Simulation summary

rev-vdW-DF2 gives CH2CH* dissociation to C2H2* + H* at the (10-15) surface of ruthenium a transition-state C–H bond length for the bond being broken of 1.41 Å, an imaginary frequency of the transition state (magnitude, rigid slab) of 627 cm⁻¹, a net Bader charge on the adsorbate in the activated complex of -0.59 e and a zero-point energy correction to the forward activation energy of -0.05 eV.